r2SCAN meta-GGA gives tetragonal Rb2LiYSb2 (#115) a V/N of 36.5 A^3/atom.